DFT results

Zr impurity at the (112̄2) symmetric tilt boundary with [11̄00] tilt axis in hexagonal close-packed Ru, Ru substitutional site, 2.3 Å off the boundary plane, 1 solute/0.95 nm² by DFT (r2SCAN) (remark: this method missed its lab check) => energy of the segregated solute minus that of the solute on a substitutional site in bulk Ru -0.17 eV